Calculated properties

- hydroxylated α-cristobalite SiO2(101) (single silanols, 4.9 OH/nm²), C atom (bonded to H, 2 C and Sr; one of 10 alike) of intact adsorbed SrCp2, coverage 0.61 × 10¹⁴ cm⁻²: r2SCAN+rVV10 bond distance R(C–H) 1.08 Å, smallest bonded C–C distance 1.41 Å, longest C–C bond 1.42 Å, bond distance R(C–Sr) 2.84 Å, vertical distance above the highest heavy atom of the adsorbate-free surface 1.6 Å